At the r2SCAN meta-GGA level, WMoO$_{6}$ [Cmm2] (under uniaxial strain of +3% in the [001] direction, other dimensions fixed) shows a strain energy E$_{s}$ of 4.893 meV atom⁻¹ and an axial stress under uniaxial loading (tensile positive) of 3.724 GPa. According to r2SCAN meta-GGA, Ti2Si3C5 [P3m1] (-1% uniaxial strain along [0001]) (remark: doubtful: it includes the strain energy of another functional's geometry) has a strain energy E$_{s}$ of 1.974 meV atom⁻¹. At the PET-OMAD-S (machine-learned potential) level, Hf2WMo3N6 [P3m1] (+1.6% uniaxial strain along [0001], other dimensions held) shows a strain energy E$_{s}$ of 5.341 meV atom⁻¹ and an axial stress under uniaxial loading (tensile positive) of 10.04 GPa. At the DFT (PBEsol) level, Ta$_{3}$VN$_{4}$O$_{4}$ [Cm] (-1.5% [010] uniaxial strain) shows a strain energy E$_{s}$ of 2.562 meV atom⁻¹ and an axial stress under uniaxial loading (tensile positive) of -3.973 GPa. According to PBEsol+D3(BJ), cubic diamond (carbon) ((110)-plane biaxial strain: +3%, cell clamped out of plane) has a strain energy E$_{s}$ of 36.37 meV atom⁻¹ and an average in-plane stress (tensile positive) of 33.91 GPa. At the rigid-ion Morse (force field) level, rutile SnO2 [P42/mnm] (+1% biaxial strain in the (001) plane) shows a strain energy E$_{s}$ of 3.011 meV atom⁻¹ and an average in-plane stress (tensile positive) of 3.958 GPa. At the PBE+D3 level, SnGeO4 [Cmmm] (+2.4% uniaxial strain along [010], other dimensions held) shows a strain energy E$_{s}$ of 7.154 meV atom⁻¹ and an axial stress under uniaxial loading (tensile positive) of 8.186 GPa. At the PET-OMat-S (machine-learned potential) level, InGa$_{3}$O$_{6}$ [Cm] (biaxial ε$_{∥}$ = -2%, (010) plane) shows a strain energy E$_{s}$ of 8.531 meV atom⁻¹ and an average in-plane stress (tensile positive) of -5.790 GPa. At the MACE-MPA-0 (machine-learned potential) level, scandium tantalate [Cmmm] (biaxial ε$_{∥}$ = -2%, (100) plane) shows a strain energy E$_{s}$ of 14.42 meV atom⁻¹ and an average in-plane stress (tensile positive) of -9.958 GPa. At the PET-OMAD-S+D3(BJ) (machine-learned potential) level, In$_{2}$AsSb [P-4m2] (biaxial ε$_{∥}$ = -0.75%, (100) plane) shows a strain energy E$_{s}$ of 1.011 meV atom⁻¹ and an average in-plane stress (tensile positive) of -0.712 GPa. According to CHGNet 0.3.0 (machine-learned potential), GeSi$_{15}$ [Amm2] ((010)-plane biaxial strain: +1.5%, cell clamped out of plane) has a strain energy E$_{s}$ of 3.734 meV atom⁻¹ and an average in-plane stress (tensile positive) of 1.899 GPa. According to PET-MAD-S 1.6 (machine-learned potential), Pd$_{2}$Na [P6$_{3}$/mmc] (biaxial ε$_{∥}$ = +1.2%, (0001) plane) has a strain energy E$_{s}$ of 2.549 meV atom⁻¹ and an average in-plane stress (tensile positive) of 1.855 GPa. At the PET-OMat-S (machine-learned potential) level, InGaP$_{2}$ [P3m1] (biaxial ε$_{∥}$ = +1.6%, (0001) plane) shows a strain energy E$_{s}$ of 5.461 meV atom⁻¹ and an average in-plane stress (tensile positive) of 2.228 GPa. According to SevenNet-l3i5 (machine-learned potential), CuAu-I ordered InGaAs2 [P-4m2] (+1.5% biaxial strain in the (001) plane) has a strain energy E$_{s}$ of 2.856 meV atom⁻¹ and an average in-plane stress (tensile positive) of 1.128 GPa. At the DFT (PBE) level, Mg$_{3}$ZnO$_{4}$ [R-3m] (under uniaxial strain of +1% in the [11-20] direction, other dimensions fixed) shows a strain energy E$_{s}$ of 0.902 meV atom⁻¹ and an axial stress under uniaxial loading (tensile positive) of 2.917 GPa. At the DFT (PBE) level, SrCaPbTiO$_{6}$ [I-4] (biaxial ε$_{∥}$ = -0.75%, (001) plane) (remark: doubtful: it includes the strain energy of another functional's geometry) shows a strain energy E$_{s}$ of 5.751 meV atom⁻¹.